Calculated properties

formula; symmetry; case; method; remark; result
4H-SiC; P63mc, #186; Rh_C defect, 4H polytype, quasi-cubic (k) C site, charge +1, no free-carrier scattering, 1e20 defects/cm³; r2SCAN + T-matrix and Boltzmann transport; "this method missed its lab check on dopants that give free carriers; the defect's scattering is probably a little low"; "average phonon-defect scattering rate at 2 THz 15 ns⁻¹; average phonon-defect scattering rate at 3 THz 22 ns⁻¹; average phonon-defect scattering rate at 4 THz 320 ns⁻¹; average phonon-defect scattering rate at 6 THz 68 ns⁻¹; average phonon-defect scattering rate at 8 THz 120 ns⁻¹; average phonon-defect scattering rate at 12 THz 160 ns⁻¹"
beta-Ga2O3; C2/m, #12; Ca_Ga defect, octahedral Ga site, charge -1, no free-carrier scattering, 1e20 defects/cm³; HSE06 (partly with r2SCAN force constants) + T-matrix and Boltzmann transport; "the same calculation in r2SCAN missed its lab check on dopants that give free carriers; the defect's scattering is probably a little low; the longest shear waves are probably too slow"; average phonon-defect scattering rate at 1 THz 0.21 ns⁻¹
C; Fd-3m; Sb on C's site, charge +1, no free-carrier scattering, 1e20 defects/cm³; HSE06 (partly with r2SCAN force constants) + T-matrix and Boltzmann transport; "the same calculation in r2SCAN missed its lab check on dopants that give free carriers; from a small supercell, whose images affect the defect strongly"; "average phonon-defect scattering rate at 4 THz 8.1 ns⁻¹; average phonon-defect scattering rate at 6 THz 410 ns⁻¹; average phonon-defect scattering rate at 8 THz 320 ns⁻¹; average phonon-defect scattering rate at 12 THz 75 ns⁻¹; average phonon-defect scattering rate at 16 THz 110 ns⁻¹; average phonon-defect scattering rate at 24 THz 110 ns⁻¹"
GaInZnO4; R3m, #160; Mg_In defect, ordered model, charge +1, no free-carrier scattering, 1e20 defects/cm³; r2SCAN + T-matrix and Boltzmann transport; "this method missed its lab check on dopants that give free carriers; the defect's scattering is probably a little low; the real, disordered material conducts heat much less well"; "average phonon-defect scattering rate at 0.5 THz 0.087 ns⁻¹; average phonon-defect scattering rate at 1 THz 1.4 ns⁻¹; average phonon-defect scattering rate at 1.5 THz 8.6 ns⁻¹; average phonon-defect scattering rate at 2 THz 24 ns⁻¹; average phonon-defect scattering rate at 3 THz 65 ns⁻¹; average phonon-defect scattering rate at 4 THz 92 ns⁻¹"